DD-PBE0 on HSE06 geometries gives La on Zr's site next to N on O's site in monoclinic ZrO2 (space group P21/c) (charge +3, spin 1/2, on the O site with 3 Zr at a mean 2.09 Å, about C1 symmetry, nucleus: Zr with 7 O at 2.04 to 2.31 Å, 3.08 Å from the atom with the most spin) (remark: the isotropic part lacks core polarization) an axial ⁹¹Zr hyperfine coupling b (A∥ = a + 2b) of -2.46 MHz.